DFT-r2SCAN predicts that Si on Al's site next to Si on Al's site in wurtzite AlN (space group P63mc) (charge 0, C1 but nearly Cs symmetry, atom: the defect's Si with the longer distance to its nearest N, with 3 N and 2 Al as neighbours) has a single-atom (Einstein) wavenumber (stiffest axis, with all other atoms held) of 554 cm-1, a single-atom (Einstein) wavenumber (middle axis, with all other atoms held) of 537 cm-1 and a single-atom (Einstein) wavenumber (softest axis, with all other atoms held) of 426 cm-1. DFT-r2SCAN predicts that S on Si's site in 4H-SiC (space group P63mc) (4H polytype, charge -2, C1 symmetry, atom: the defect's S, with 2 C as neighbours) has a single-atom (Einstein) wavenumber (stiffest axis, with all other atoms held) of 371 cm-1, a single-atom (Einstein) wavenumber (middle axis, with all other atoms held) of 360 cm-1 and a single-atom (Einstein) wavenumber (softest axis, with all other atoms held) of 335 cm-1.